First-principles data

crystal, system, functional, remark, result
nitrided SiO2 on Si(001), "regular Si-Si bond with added NH (charge 0; 0.8 Å into the Si from the interface; nearest its centre are N at 0.0 Å, H at 1.0 Å and Si at 1.7 Å) in a stack", PBEsol on HSE06 geometries, atoms' shifts narrowly missed their lab check; one small model of the interface, initial-state Si 2p binding-energy shift caused by the defect (mean over 2 atoms 1.7 Å from the defect's centre) -0.04 eV; initial-state N 1s binding-energy shift caused by the defect (one atom 2.7 Å from the defect's centre) -0.19 eV; initial-state O 1s binding-energy shift caused by the defect (one atom 2.7 Å from the defect's centre) -0.01 eV; initial-state O 1s binding-energy shift caused by the defect (one atom 2.8 Å from the defect's centre) 0.00 eV; initial-state Si 2p binding-energy shift caused by the defect (mean over 2 atoms 3.0 Å from the defect's centre) -0.11 eV; initial-state Si 2p binding-energy shift caused by the defect (one atom 3.2 Å from the defect's centre) 0.13 eV
SiO₂ on the Si₃N₄ substrate, "O vacancy (charge -1; spin moment 1 μB; 0.3 Å into the amorphous Si3N4 from the interface; nearest its centre are Si at 1.3 Å, Si at 1.5 Å and O at 2.1 Å) in a stack", PBEsol on HSE06 geometries, atoms' shifts narrowly missed their lab check; one small model of the interface; the carrier is trapped on other atoms nearby, initial-state Si 2p binding-energy shift caused by the defect (one atom 3.5 Å from the defect's centre) -0.67 eV; initial-state N 1s binding-energy shift caused by the defect (one atom 3.5 Å from the defect's centre) -0.48 eV; initial-state Si 2p binding-energy shift caused by the defect (one atom 3.6 Å from the defect's centre) -0.62 eV; initial-state O 1s binding-energy shift caused by the defect (one atom 3.7 Å from the defect's centre) -0.44 eV; initial-state Si 2p binding-energy shift caused by the defect (one atom 3.7 Å from the defect's centre) -0.41 eV
SiO₂ on (001)-oriented Si₀.₅Ge₀.₅ strained to match the silicon lattice, "interstitial H (charge -1; 2.0 Å into the amorphous SiO2 from the interface; nearest its centre are H at 0.0 Å, Si at 1.5 Å and O at 2.4 Å) in a stack", PBEsol on HSE06 geometries, atoms' shifts narrowly missed their lab check; one small model of the interface; the alloy is an ordered stand-in, initial-state Si 2p binding-energy shift caused by the defect (one atom 3.4 Å from the defect's centre) -0.21 eV; initial-state O 1s binding-energy shift caused by the defect (one atom 3.5 Å from the defect's centre) -0.22 eV; initial-state Si 2p binding-energy shift caused by the defect (one atom 3.6 Å from the defect's centre) -0.27 eV; initial-state O 1s binding-energy shift caused by the defect (one atom 3.8 Å from the defect's centre) -0.17 eV